Simulation summary

OH-terminated α-cristobalite SiO2(101) (4.9 single silanols/nm²), etch step (*O)3Si(OH) + HF(g) + H2O(g) → (*O)2SiF(OH) + *OH + H2O(g) (HF breaking the Si-O back bond, with H2O as the proton's relay), 1.63 nm² slab cell
functional: RPBE//r2SCAN+rVV10
remark: r2SCAN+rVV10 missed its lab check on barriers; a better way to the gas may need less
maximum energy climb along the path through desorption, from any state to a later one: 1.40 eV

monoclinic Ga2O3, Ga vacancy (V_Ga), charge +1, spin 1, on the Ga site with 4 O at a mean 1.84 Å, about C1 symmetry, nucleus: Ga with 6 O at 1.91 to 2.17 Å, 4.48 Å from the atom with the most spin
functional: hybrid DFT (HSE06)
remark: a lower, rearranged state exists; the state is in doubt; the isotropic part lacks core polarization
⁶⁹Ga isotropic hyperfine coupling: -10.7 MHz
Ga-69 dipolar hyperfine constant A_dip (A∥ = A_iso + 2A_dip): 0.66 MHz

NH3-assisted hydrolysis of the Si–Si bond in the silicon cluster model SiH2(SiH3)-SiH3 in aqueous solution, with 3 extra explicit water molecules and 1 M etchant, via an associative route
functional: ωB97M-V/C-PCM//B3LYP-D4
remark: this method missed its lab check
maximum Gibbs energy rise from the reactants or any minimum to a later transition state at 25 °C: 90.6 kJ/mol
decadic logarithm of the Eyring–Polanyi rate per bond in s⁻¹ at 25 °C with etchant at 1 mol dm⁻³: -3.1

Cl at the Σ5 (210)[001] symmetric tilt grain boundary in bcc Mo, one solute atom per 0.89 nm²
functional: DFT-PBEsol
remark: the same calculation in r2SCAN missed its lab check
minimum segregation energy over all sites, relative to a substitutional site in bulk Mo (negative if bound): -2.35 eV

amorphous InGaZnO4, O atom (neighbours Ga at 1.85 Å (which has 4 O), Zn at 2.04 Å (5 O), In at 2.22 Å (5 O), Zn at 2.37 Å (5 O); 3.62 Å from the defect) at an O vacancy holding one H (charge -1; as H on metal; the missing O was bonded to 3 In and 1 Zn; nearest metals Zn at 1.7 Å, In at 2.0 Å, In at 2.3 Å, In at 2.3 Å and Zn at 3.0 Å)
functional: DFT (r2SCAN)
remark: not checked against measurements; a learned potential made the glass; it may ionize in a larger cell; metals trap two of the electrons, and in HSE06 such forms are almost never as stable as charge +1; without the cell's charged background, about 0.2 eV higher per unit of positive charge; with the core hole its sign may differ
initial-state O 1s core-level shift (CLS) from the mean O binding energy in the defect-free film: -0.29 eV
initial-state contribution to the O 1s binding energy shift, referenced to the same atom with no defect present: -0.24 eV

gas-phase bond fission of RhCl2Br yielding RhClBr + Cl
functional: r2SCAN-D4//ωB97X-D3(BJ)
remark: not checked against measurements; a ground state's spin is unsure
energy required to break the bond at T = 0 K: 2.38 eV

amorphous phase of In-Ga-Zn-O with 1:1:4 cation stoichiometry, Zn atom (bonded to 4 O; 2.12 Å from the defect) at an O vacancy holding two H (charge 0; as two H on metals; the missing O was bonded to 4 Zn; nearest metals Zn at 1.9 Å, Zn at 2.0 Å, Zn at 2.1 Å, Zn at 2.1 Å and Zn at 3.7 Å)
functional: DFT (r2SCAN)
remark: not checked against measurements; a learned potential made the glass; includes a lasting rearrangement of the glass; with the core hole its sign may differ
initial-state Zn 1s core-level shift (CLS) from the mean Zn binding energy in the defect-free film: -0.06 eV
initial-state contribution to the Zn 1s binding energy shift, referenced to the same atom with no defect present: 0.22 eV

the gas-phase dissociative electron attachment e⁻ + GaMe(CF3) → GaMe + CF3⁻
functional: B2GP-PLYP-D3(BJ)//ωB97X-D3(BJ)
remark: not checked against measurements
thermochemical threshold at 0 K: -0.25 eV

aluminum replacing nickel at a Σ5 (210)[001] symmetrical tilt boundary in CsCl-structured NiAl, with 1.36 solute atoms per square nanometre
functional: RPBE
remark: not checked against measurements
segregation energy from the same sort of site in bulk NiAl (negative if bound) at the most stable site: -1.00 eV

gas-phase dissociation i-C3F7CN → (CF3)2CCN + F, parent molecule: heptafluoroisobutyronitrile
functional: r2SCAN-D4//ωB97X-D3(BJ)
remark: not checked against measurements
energy required to break the bond at T = 0 K: 3.90 eV

(001) face of bare monoclinic HfO2, ordered monolayer of the carboxylic acid C13H26O2 (R-COOH → RCOO* + H*, R = dodecyl, H* on a surface anion), molecules packed at 3.79 per nm², 1 to a cell
functional: rev-vdW-DF2
remark: this kind of calculation missed its lab check; such tilts were far too large; includes a rearrangement of the surface
θ_tilt of the chains (vs surface normal): 49 degrees

isolated slab with 2 metal-atom layers built from bulk Fm-3m ZrO2 in the (111) orientation, clean surface, symmetry-constrained
functional: r2SCAN+rVV10
remark: this method missed its lab check; keeps its phase only while its symmetry is held
interlayer relaxation between cation layers 1 and 2 relative to the bulk (numbered from the surface, averaged over both faces): -2.9 %

loss of one H atom from adsorbed CHC to the Ru(10-15) surface, leaving C2* and H*
functional: harmonic transition-state theory on rev-vdW-DF2
remark: this method missed its lab check on barriers
log10(k_1/s⁻¹), forward step, T = 200 °C: 6.6
log10(k_1/s⁻¹), forward step, T = 300 °C: 7.8
log10(k_1/s⁻¹), forward step, T = 400 °C: 8.7
log10 of the reverse rate constant in s⁻¹ at 300 °C, per site at unit coverages: 6.5

gaseous Rh(CO)(PH3), name: carbonyl(phosphine)rhodium
functional: CCSD(T)//ωB97X-D3(BJ)
remark: not checked against measurements
ionization energy without geometry relaxation: 7.35 eV
vertical electron affinity: 1.14 eV
adiabatic electron affinity: 1.49 eV
anion vertical detachment energy: 1.99 eV

polar Pca2₁ phase of ZrO2 with 6.25 cat.% Ti, (001) layer strained biaxially by +3%, random alloy modelled by a single Zr30Ti2O64 SQS, no domain walls, long axis as 1 and polarization direction as 3, fluorite taken as the nonpolar reference
functional: DFT-PBEsol
remark: not checked against measurements
stiffness coefficient C11: 133 GPa
stiffness coefficient C22: 308 GPa
stiffness coefficient C33: 314 GPa
stiffness coefficient C23: 99 GPa
stiffness coefficient C13: 43 GPa
stiffness coefficient C12: 17 GPa

the aqueous conversion of [RuF(OH)2(H2O)3]⁺ (octahedral, triplet) to [RuOF(H2O)4]⁺ (octahedral, triplet), balanced by liquid water
functional: PBE0-D3(BJ)/SMD//B3LYP-D4 with no outer waters
remark: not checked against measurements
Gibbs energy change under standard-state conditions at 25 °C: 3.3 kJ/mol